DFT results

crystal, symmetry, case, functional, result
CaAuIn5, P4/mmm, -, DFT (r2SCAN), Au NQCC (absolute value) 36.3 MHz; highest nuclear quadrupole resonance frequency of gold 18.2 MHz
IrLa2Si, P21/m, 193Ir Mössbauer spectrum, DFT (r2SCAN), quadrupole splitting (QS) at the Ir site -7.08 mm/s; Vzz at the Ir nucleus -44.2 ×10²¹ V/m²; (Vxx − Vyy)/Vzz at the Ir site 0.49
Sn3NiF9, Cc, -, r2SCAN+U shifted to the HSE06 gap, direct absorption coefficient at 589 nm 0.40 per μm
V3WSe8, Cm, -, r2SCAN+rVV10, "RMS atomic displacement (Se, a axis, 298 K) 0.091 Å; root-mean-square displacement of selenium atoms along b at 298 K 0.081 Å; rms displacement of Se along c at 298 K 0.081 Å"
BiCa4Se2, Cmcm, -, r2SCAN+rVV10, net spin moment 0.00 μ_B/atom
AuPd3Ba4, Pmm2, 197Au Mössbauer spectrum, DFT (r2SCAN), quadrupole splitting (QS) at the Au site 2.15 mm/s; Vzz at the Au nucleus 20.0 ×10²¹ V/m²; (Vxx − Vyy)/Vzz at the Au site 0.29
NiFeLaP2, I-4m2, -, r2SCAN + spin-orbit coupling, m_orb(Fe) for M ∥ [110] 0.048 μ_B; m_orb(Ni) for M ∥ [110] -0.001 μ_B; m_orb(Fe) for M ∥ [1 −1 0] 0.045 μ_B; m_orb(Ni) for M ∥ [1 −1 0] 0.005 μ_B
SnPtRh6, C2/m, -, DFT (r2SCAN), Vzz at the Pt nucleus -4.03 ×10²¹ V/m²; (Vxx − Vyy)/Vzz at the Pt site 0.02